DFT results

NbIrCoAl (F-43m) was studied in r2SCAN-L, where its magnetization M equals 0.50 μB per atom.
Nb₂O₂IBr₃ (P1, no. 1) was studied in rVV10, where its me* equals 0.89 m0.
CdMgO₂ (R3̄m, no. 166) was studied in HSEsol, where its theoretical energy band gap equals 2.82 eV.
Within SCAN+rVV10, CaLaTi4Ir6 (I4/mmm) is found to have an average DOS within approximately ±0.4 eV of the Fermi level of 0.487 states/eV per atom and a mixing enthalpy with respect to P4/mmm CaTi₂Ir₃ and P4/mmm LaTi₂Ir₃ of 6.785 meV/atom.
Ga₂Ag₂Se₃Te (C2, no. 5) was studied in PBEsol, where its theoretical Eg^dir equals 0.223 eV.
ZnIrBa₂O₆ (Fm3̄m, no. 225) (biaxial ε∥ = +2%, (001) plane) was studied in PBEsol (remark: not the ground state), where its volume per atom equals 13.2 Å³ per atom.
Sn₄CuNi (P4/mmm, no. 123) (+3.6% [110]/[001] shear strain) was studied in r2SCAN, where its lowest zone-centre optic mode frequency (negative when imaginary) equals 62.90 cm-1.
Within r2SCAN, InCaSr₂N₃ (P4/mmm, no. 123) is found to have an average DOS within approximately ±0.2 eV of the Fermi level of 0.233 states/eV per atom.
Within PBEsol, Hf₂BSe (R3m, no. 160) (remark: without LO-TO splitting) is found to have a top zone-centre optical mode of 573 cm-1.
HgNaSbSe₄ (I4̄, no. 82) was studied in HSE12s, where its theoretical Eg^dir equals 2.202 eV, its GH equals 4.66 GPa, its Young's modulus (Voigt–Reuss–Hill average) equals 12.70 GPa, its single-crystal elastic constant C11 equals 21.57 GPa, its single-crystal elastic constant C12 equals 10.21 GPa and its single-crystal elastic constant C13 equals 13.71 GPa.
NbTaHf (P3m1, no. 156) was studied in PBEsol+DMFT, where its largest screened d-shell local moment in the paramagnetic phase equals 0.143 Bohr magnetons, its largest equal-time local magnetic moment of any d shell equals 1.740 Bohr magnetons and its mass enhancement factor equals 1.054.
Within r2SCAN, Al₆PtCuRu₄ (C2/m, no. 12) is found to have an average DOS within approximately ±0.4 eV of the Fermi level of 0.188 states/eV per atom, a largest normal-mode wavenumber at the simulation cell's Brillouin-zone center of 373.0 cm-1 and a mixing enthalpy with respect to Cmmm Ru₂PtAl₃ and Cmmm Ru₂CuAl₃ of -18.89 meV/atom.
GaInCu₂Se₂S₂ (Fmm2, no. 42) was studied in PBEsol, where its K0 equals 74 GPa.
AlSc₂LuO₆ (R3, no. 146) was studied in r2SCAN, where its ρ equals 5.706 g/cm³, its mean distance to the closest neighbouring atom equals 1.991 angstrom, its lattice parameter a equals 5.269 angstrom, its unit-cell edge length c equals 14.09 angstrom, its mean separation ⟨d⟩ between scandium and its 6 closest neighbors equals 2.131 angstrom and its mean separation ⟨d⟩ between aluminum and its 6 closest neighbors equals 1.956 angstrom.
Within PET-OMAD-S (machine-learned potential), PtMoHf₂ (Fm3̄m, no. 225) (remark: without LO-TO splitting) is found to have a top zone-centre optical mode of 189 cm-1.
Ga₂BaSe₄ (I4/m, no. 87) was studied in SCAN (remark: doubtful: it includes the strain energy of another functional's geometry), where its formation energy from the elements equals -1.15 eV/atom.
Within PBEsol, In3BN2P2 (P-4m2) (remark: without LO-TO splitting) is found to have a top zone-centre optical mode of 635 cm-1.
Within TPSS, SnPb₂CaTe₄ (P4/mmm, no. 123) (biaxial ε∥ = +2.4%, (001) plane) is found to have a volume per atom of 35.6 Å³ per atom.
Within HSE06+D3(BJ), 1T-VSe2 (P-3m1) (+1.6% biaxial strain in the (0001) plane, other dimensions held) is found to have a magnetization M of 0.34 μB per atom.
Within PBEsol, Zn₆TiMg (P4/mmm, no. 123) is found to have a single-crystal elastic constant C33 of 103.0 GPa, a single-crystal elastic constant C44 of 51.61 GPa, a Poisson's ratio νH in the Hill approximation of 0.324, an isotropic aggregate VP of 4.579 km s⁻¹, a vt (polycrystal) of 2.336 km s⁻¹ and an elastic-constant Debye temperature TD of 316.6 K.
Within r2SCAN, Al₂Ag₂SO₃ (Pc, no. 7) is found to have a me* of 0.30 m0.
Sn₃HfS₇Se (P3m1, no. 156) was studied in rVV10, where its theoretical Eg^dir equals 0.979 eV.
Within HSE06, AgCuHfSe3 (Cmcm) (remark: doubtful: it includes the strain energy of another functional's geometry) is found to have a formation energy from the elements of -0.80 eV/atom.
AlW₂ZrC₂ (P6₃/mmc, no. 194) was studied in HSE06 (remark: doubtful: it includes the strain energy of another functional's geometry), where its formation energy from the elements equals -0.37 eV/atom.
Within PBEsol, InScS₂ (P6₃/mmc, no. 194) is found to have a theoretical Eg^dir of 1.208 eV.
Within PBEsol, InAg₂Y₃ (P4/mmm, no. 123) (remark: without LO-TO splitting) is found to have a top zone-centre optical mode of 153 cm-1.
Within PET-OMat-S (machine-learned potential), SnSrTeO₆ (P312, no. 149) is found to have a GH of 43.71 GPa, a Young's modulus (Voigt–Reuss–Hill average) of 112.5 GPa, a single-crystal elastic constant C11 of 202.8 GPa, a single-crystal elastic constant C12 of 94.51 GPa, a single-crystal elastic constant C13 of 45.48 GPa and a single-crystal elastic constant C33 of 94.82 GPa.
Within PBEsol, Ba4Tl3InSb4 (Cm) is found to have a ρ of 6.609 g/cm³, a mean distance to the closest neighbouring atom of 3.167 angstrom, a lattice parameter a of 23.73 angstrom, a lattice constant b of 4.802 angstrom, a unit-cell edge length c of 8.305 angstrom and a lattice parameter β (conventional cell) of 110.5 °.
NiPtLa (Imma, no. 74) was studied in r2SCAN, where its volume per atom equals 18.2 Å³ per atom.
Within PBEsol, CuNb₂ (P4/nmm, no. 129) (using the Nb₂Au cell parameters) is found to have an average DOS within approximately ±0.2 eV of the Fermi level of 0.841 states/eV per atom, a ħω_p (directional average) of 4.601 eV, an intraband plasma energy for polarisation parallel to the basal plane of 4.838 eV, an unscreened plasma frequency along c of 4.085 eV, a bulk resistivity × MFP, directional mean of 10.50 10⁻¹⁶ Ω m² and a basal-plane resistivity scaling figure of merit (ρ0λ) of 9.245 10⁻¹⁶ Ω m².
LiSr2CuO4 (P4/mmm) was studied in optB86b-vdW, where its volume per atom equals 13.2 Å³ per atom.
Within HSE06, MoSi₂C₃ (P6₃mc, no. 186) (remark: without LO-TO splitting) is found to have a top zone-centre optical mode of 835 cm-1.